r2SCAN meta-GGA predicts that the (103) surface of CaPd5Ge2 (space group Immm) has a meta-GGA (r2SCAN) adsorption energy for *H of -0.49 eV, a meta-GGA (r2SCAN) adsorption energy for *S of -1.331 eV and a r²SCAN adsorption energy difference ΔE_H* − ΔE_S* of 0.84 eV.

HSEsol predicts that Cu2Ga2Te3Se (space group C2) has a mean atomic volume of 25.3 Å^3/atom.

r2SCAN meta-GGA predicts that LiMn4N4 (space group I4/m) has a ρ_calc of 5.00 g cm⁻³, an E_hull (compound itself excluded from the hull) of 90 meV atom⁻¹, an atomisation energy per atom of 4.25 eV/atom and a density of states at the Fermi energy of 0.34 per eV per atom.

When Ge (Fd-3m) is measured, the cohesive energy is 376.6 kJ/mol (atomisation enthalpy). When Ge (diamond, Fd-3m) is measured, the density is 5.36 g/cm³ (293 K). r2SCAN meta-GGA predicts that Ge (space group #225) (no spin) has a ρ_calc of 6.34 g cm⁻³, an atomisation energy per atom of 3.30 eV/atom and a density of states at the Fermi energy of 0.43 per eV per atom.